Simulation summary

r2SCAN meta-GGA gives orthorhombic intermetallic Nb2Ru3Zn (No. 65) a perceptual lightness L* of 81, a CIELAB a* of -1, a b* value of -3 and a C*ab of 3.
r2SCAN meta-GGA gives cubic intermetallic Ta6RhIr (No. 200) a perceptual lightness L* of 84, a CIELAB a* of 1, a b* value of -3 and a C*ab of 3.
r2SCAN meta-GGA predicts that rhombohedral intermetallic CaZn9In2 (No. 166) has a perceptual lightness L* of 91, a CIELAB a* of -1, a b* value of -2 and a C*ab of 2.
r2SCAN meta-GGA gives cubic intermetallic Hf3Zn (No. 221) a perceptual lightness L* of 83, a CIELAB a* of -1, a b* value of 7 and a C*ab of 7.